Calculated properties

r2SCAN+rVV10 gives a gain peak (mostly the wag of CH2 bonded to two C) in the infrared difference spectrum (after less before, reacting groups only, field normal to the surface, 20 cm-1 line width) of the step Si-H* + Si(nPr)(OMe)3 → Si-Si(nPr)(OMe)2* + MeOH on H–Si(100)(2×1) with one Si–H bond per dimer atom (1.2 nm² cell) (remark: the product may have lower forms) a harmonic vibrational frequency of 1353 cm-1.

r2SCAN+rVV10 gives the band of the symmetric C-H stretch of CH3 bonded to N (mixed with the C-H stretch of CH2 bonded to C and N; the higher in wavenumber of 2 such; one mode per cell) at the reacting site after the step Ge-H* + Hf(NEtMe)4 → Ge-Hf(NEtMe)3* + HNEtMe on H–Ge(100)(2×1) with one Ge–H bond per dimer atom (1.3 nm² cell) (remark: the product may have lower forms) a harmonic vibrational frequency of 2947 cm-1, a Morse-estimated fundamental ν_01 of 2813 cm-1 and a harmonic frequency of the deuterated isotopologue (D replacing H) of 2112 cm-1.